HSE06 gives La<sub>2</sub>FeCoSn<sub>2</sub>N<sub>2</sub> (P-4m2, No. 115) a largest spin moment on one atom of 2.847 μB.
SevenNet-0 (machine-learned potential) predicts that a La dopant on a Ba site (La<sub>Ba</sub>) in Ba<sub>2</sub>Pt<sub>4</sub>Ga<sub>3</sub>Sb (barium platinum gallium antimonide) (C222, No. 21) (1 in 6) has a substitution energy of -0.8 eV.
PBEsol gives Al substituting for Co in MgLa2Co2 (P4/mbm) (1 in 12) a density of states within about 0.4 eV of the Fermi level of 1.132 states/eV per atom, a spin polarisation near the Fermi level of -8.66 %, a net spin moment of the cell of 1.194 μB and a largest spin moment on one atom of 0.630 μB.
HSE06 predicts that Ba<sub>2</sub>Cu<sub>2</sub>CoO<sub>2</sub>SeS (Cmmm, No. 65) (remark: doubtful: it includes the strain energy of another functional's geometry) has a formation energy of -1.5 eV/atom.
r²SCAN gives intermetallic Zr<sub>5</sub>AlSn<sub>2</sub> (C2/c, No. 15) a density of states within about 0.4 eV of the Fermi level of 0.893 states/eV per atom.
PBEsol predicts that a neutral Al antisite on the Ga site (Al<sub>Ga</sub>) in ordered Zr<sub>3</sub>Ga<sub>0.5</sub>Al<sub>0.5</sub> (P-6m2, No. 187) (48-atom cell) has a density of states within about 0.4 eV of the Fermi level of 0.878 states/eV per atom.
SCAN+rVV10 predicts that Ge substituting for Sb in Bi3SbS2Te4 (Pm) (1 in 4) (remark: doubtful: it includes the strain energy of another functional's geometry) has a substitution energy of 0.3 eV.
rev-vdW-DF2 gives Sn substituting for Sb (site 2 of 2) in Ga2PSb (P3m1) (1 in 8) (remark: doubtful: it includes the strain energy of another functional's geometry) a substitution energy of 0.4 eV.